Calculated properties

compound, symmetry, theory, bulk over shear modulus, longitudinal sound speed [km/s], transverse sound speed [km/s], mean sound speed [km/s], Debye temperature [K], minimum lattice thermal conductivity [W/(m K)]
LaCrWO6, P-31c, r2SCAN+U, 2.70, 5.81, 2.89, 3.25, 408, 1.2